Calculated properties

Task: estimate the ωB97M-V//r²SCAN+rVV10 result for the etch step *TiF + HCl(g) → *TiF-Cl + H (on 1 O) (HCl splitting its H-Cl bond) on fluorinated rutile TiO2(110) (5.2 terminal F/nm², 5.2 bridging F/nm²) (1.15 nm² cell) (remark: not checked against measurements; sensitive to the slab's thickness; the surface is metastable, as it has a lower form).
Answer: adsorption energy before reaction (negative if bound) -0.20 eV and reaction energy (from the separated reactants to the product) 1.24 eV